Simulation summary

Within PBEsol, Sc4AlGaN2 in P-6m2 is found to have a resistivity ρ at 300 K of 35.5 uOhm cm.